Calculated properties

Compound; Symmetry; System; Method; Remark; Result
3-atom Ti nucleus on a Mo(110) substrate; -; lowest-lying isomer found, unreacted with the support; DFT (PBEsol); the same calculation in r2SCAN+rVV10 missed its lab check; "energy released per atom when isolated adatoms aggregate into the cluster (positive if exothermic) 0.32 eV; dissociation energy for loss of one atom as an isolated adatom 0.57 eV; ΔE per atom relative to bulk metal -0.14 eV; per-atom atomization energy of the supported cluster, to free atoms and the bare surface 5.97 eV"
SiF3I adsorbate on CoSi2(111), Si-terminated; -; -; rev-vdW-DF2; -; "intra-adsorbate F–Si bond length 1.58 Å; intra-adsorbate Si–I bond length 2.40 Å"
the reaction SiH3Cl* → SiH2Cl* + H* on Si-terminated hexagonal MoSi2(10-11); -; -; harmonic transition-state theory on rev-vdW-DF2; "this method missed its lab check on barriers; the saddle is mainly another motion than the bond's breaking; further bonds break past the saddle"; "log10 of the forward rate coefficient in s⁻¹ at 200 °C 9.6; log10 of the forward rate coefficient in s⁻¹ at 300 °C 10.0; log10 of the forward rate coefficient in s⁻¹ at 400 °C 10.3; base-10 logarithm of the reactive sticking coefficient at 300 °C -2.2"
Pd3Te2; Cmcm; r2SCAN structure, axes a < c < b; PBEsol + Boltzmann transport with a constant mean free path; "the same calculation in r2SCAN missed its lab check; a component's sign depends on the scattering that is assumed; so anisotropic that a polycrystal's value can lie far from the mean"; "ordinary low-field Hall coefficient RH for B ∥ a at 295 K (negative for electrons) 2.65 ×10⁻¹⁰ m³/C; weak-field ordinary Hall coefficient at 295 K with the magnetic field along the b axis 0.569 ×10⁻¹⁰ m³/C; ordinary Hall coefficient R0 in the low-field limit (T = 295 K, H ∥ c, negative for electrons) 1.35 ×10⁻¹⁰ m³/C; direction-averaged ordinary low-field Hall coefficient RH at 295 K (negative for electrons) 1.52 ×10⁻¹⁰ m³/C"
gas-phase ion-pair formation e⁻ + Si(tBu)Cl2 → SiCl2⁻ + tBu⁺ + e⁻; -; -; CCSD(T)//ωB97X-D3(BJ); not checked against measurements; 0 K thermochemical limit for the reaction 7.37 eV
the gas-phase reaction Sb(CF3)3 → Sb(CF3)2 + CF3; -; -; a collision-limit estimate on ωB97M-V//PBE0-D3(BJ); not checked against measurements; "upper-bound log10 k(p→∞) at 200 °C, with k in s⁻¹ -5.6; upper-bound log10 k(p→∞) at 300 °C, with k in s⁻¹ -1.2; upper-bound log10 k(p→∞) at 400 °C, with k in s⁻¹ 1.9"
Lu3Ir; Pnma; r2SCAN-optimized geometry with lattice parameters c < a < b; HSE06 + Boltzmann transport with a constant mean free path; not checked against measurements; "orbital MR (B ⊥ I, Bλ = 100 T nm, three-axis average) 4.3 %; orbital MR (B ⊥ I, Bλ = 1000 T nm, three-axis average) 92 %; three-axis-averaged longitudinal orbital magnetoresistance at Bλ = 100 T·nm 1.8 %; three-axis-averaged longitudinal orbital magnetoresistance at Bλ = 1000 T·nm 30 %"
a-In-Zn-O (cation ratio In:Zn = 2:1); -; "O atom (neighbours Zn at 2.02 Å (which has 4 O), Zn at 2.03 Å (4 O), In at 2.11 Å (3 O), In at 2.38 Å (6 O); 1.67 Å from the defect) at an O vacancy (charge +1; the missing O was bonded to 1 In and 3 Zn; nearest metals Zn at 1.9 Å, Zn at 2.4 Å, In at 2.4 Å, Zn at 2.5 Å and In at 3.3 Å)"; r2SCAN meta-GGA; "not checked against measurements; a learned potential made the glass; this form is never the stable one in HSE06"; "Fermi contact coupling A_iso of ¹⁷O -61.1 MHz; principal value of A(¹⁷O) with the smallest magnitude -44.0 MHz; ¹⁷O hyperfine coupling Ayy (intermediate-magnitude principal value) -44.3 MHz; principal ¹⁷O HFCC (largest in magnitude) -94.9 MHz"
CuAl2; I4/mcm; interstitial F, under 1 bar of F2, if no compound forms; r2SCAN+rVV10 on rescaled r2SCAN geometries; "not checked against measurements; beyond the dilute limit, so only a formal value"; "log10 of the fluorine solubility (atoms per host atom) at 100 °C 38.6; log10 of the fluorine solubility (atoms per host atom) at 400 °C 19.4; log10 of the fluorine solubility (atoms per host atom) at 800 °C 10.5"
the gas-phase dissociative electron attachment e⁻ + IrCp(CNMe) → Ir(CNMe) + Cp⁻; -; CNMe: methyl isocyanide; r2SCAN-D4//ωB97X-D3(BJ); "not checked against measurements; a ground state's spin is unsure"; 0 K thermochemical limit for the reaction 1.48 eV
otherwise H-covered Si(001)-2×1, with its top layer of Ge; -; band of the antisymmetric B-H stretch of BH2 bonded to two Ge (one mode per cell) at the reacting site after the step B2H6(g) → BH3* + BH3(g) (at the two atoms of one dimer (bare Ge and bare Ge)), 2.4 nm² cell; r2SCAN+rVV10; the product may have lower forms; "harmonic normal-mode frequency 2629 cm^-1; anharmonic frequency (Morse estimate) 2527 cm^-1; harmonic freq. (deuterated, H → D) 1970 cm^-1"
a-InGaZnO4 model prepared by cooling at 270 K/ps; -; "O atom (bonded to 2 In, 1 Ga and 1 Zn; to 1 In, 1 Ga and 1 Zn without the defect; 3.36 Å from the defect) at interstitial H (charge -1; as a hydroxyl; nearest metals Zn at 2.6 Å, In at 2.6 Å, In at 2.7 Å, Ga at 3.0 Å and In at 3.4 Å)"; r2SCAN meta-GGA; "such values missed their lab check; a learned potential made the glass; metals trap two of the electrons, and in HSE06 such forms are almost never as stable as charge +1"; "¹⁷O QCC (C_Q) 1.19 MHz; EFG tensor asymmetry 0.87"
P21/c HfO2 co-doped with 6.25% Al and 3.12% Ti on the cation sublattice, charge-compensated by vacancies on 1.56% of O sites; -; zero external stress, random alloy modelled by one Hf29Al2TiO63 SQS; r2SCAN+rVV10; not checked against measurements; "shortest lattice parameter of the pseudocubic cell 5.087 Å; bpc (apc ≤ bpc ≤ cpc) 5.121 Å; longest pseudocubic axis 5.284 Å"
V–Br pair (neutral atoms, isolated); -; lowest state identified, spin-unrestricted SCF; scalar-relativistic r2SCAN; -; "total spin squared ⟨S²⟩ at an interatomic distance of 0.25 Å 2.01; total spin squared ⟨S²⟩ at an interatomic distance of 0.3 Å 2.01; total spin squared ⟨S²⟩ at an interatomic distance of 0.35 Å 0.00; total spin squared ⟨S²⟩ at an interatomic distance of 0.4 Å 0.00; total spin squared ⟨S²⟩ at an interatomic distance of 0.45 Å 0.00; total spin squared ⟨S²⟩ at an interatomic distance of 0.5 Å 0.00"
gaseous GeMe2(OMe)2; -; -; PBE0-D3(BJ); -; "Ge-C bond distance, center to ligand 1.929 Å; Ge-O bond distance, center to ligand 1.780 Å; IAO atomic charge at the Ge center 1.38 e; Q_Bader of the central Ge 2.03 e"
bulk crystalline ScF3; Pm-3m; etch reaction ScF3(s) + 2 CH3OH(g) → ScF(OCH3)2(g) + 2 HF(g); ωB97M-V//r2SCAN+rVV10; only r2SCAN+rVV10 has a lab check's verdict; overall ΔE per removed atom 4.80 eV